Simulation summary

Q: What does r2SCAN give for orthorhombic NiIr4 (Immm, No. 71) (remark: the magnetic order is undecided)?
A: The net magnetization is 0.00 μ_B/atom.

Task: estimate the r2SCAN+U result for rhombohedral MnFe2TcO6 (R3, No. 146).
Answer: formation energy ΔEcp relative to the most competing phases 26 meV per atom

Q: What does r2SCAN+rVV10 give for tetragonal CuAlCr2Te4 (I-4, No. 82)?
A: The crystallographic density Dx is 5.14 g cm⁻³, the cohesive energy of the solid is 3.42 eV per atom and the total density of states (TDOS) at EF is 0.342 per eV per atom.

Task: estimate the HSE06 result for rhombohedral LiAgF2 (R-3m, No. 166).
Answer: E_form -2.02 eV per atom

Q: What does HSE06 give for rhombohedral BiAu3Br6 (R-3, No. 148)?
A: The calculated direct gap Eg^dir is 3.34 eV.

Task: estimate the LDA against the same mixture result for WMoTe4 (Pmma) (compare: mixture).
Answer: E(compound) − E(competing-phase mixture) in DFT-LDA 6 meV per atom

Task: estimate the PBEsol result for BaPbAu4S4 (C2).
Answer: αK_T (PBEsol, 300 K) 1.05 MPa/K

Q: What does HSE06 give for K2CuAlP2 (P42/m)?
A: The average volume per atom is 25.4 Å3/atom.

Q: What does PBE give for rhombohedral calcium zirconium borate (R-3, No. 148)?
A: The E_form is -2.93 eV per atom.

Q: What does r2SCAN give for tetragonal Eu3V2O7 (I4/mmm, No. 139)?
A: The crystallographic density Dx is 7.60 g cm⁻³, the formation energy ΔEcp relative to the most competing phases is 13 meV per atom, the cohesive energy of the solid is 6.08 eV per atom and the total density of states (TDOS) at EF is 1.31 per eV per atom.

Q: What does r2SCAN give for NaBC4N4 (Fd-3m)?
A: The average volume per atom is 20.5 Å3/atom.

Task: estimate the r2SCAN result for B2 PtAl (Pm-3m).
Answer: modulus of elasticity in shear 37 GPa and Young's modulus of elasticity 105 GPa